DFT results

bare (100) face of TiN, bis(ethylcyclopentadienyl)ruthenium adsorbed on a full inhibitor layer of methanesulfonic acid (bound by MeSO3H → CH3SO3* + ½ H2; 5.6 per nm²), 1.78 nm² cell; transition-state theory on rev-vdW-DF2//r²SCAN+rVV10 (remark: not checked against measurements; with estimated vibrations); log10(k$_{des}$/s⁻¹) for molecular desorption at 150 °C: 12.5
aminated (001) surface of monoclinic HfO$_2$ with bridging NH$_2$ and OH densities of 3.8 and 3.8 nm⁻², respectively, reaction Ru(EtCp)2 → Ru(EtCp)* + EtCp* (Ru(EtCp)2 = bis(ethylcyclopentadienyl)ruthenium), 1.06 nm² cell, gas at 10 Pa; transition-state theory on HSE06-D3(BJ)//r²SCAN+rVV10 (remark: r2SCAN+rVV10 missed its lab check on sticking probabilities; a lower path may exist; crowded by its periodic images; the slab has a lower form; with estimated vibrations); log10 of the forward rate constant from the adsorbed state (s⁻¹) at 250 °C: -18.4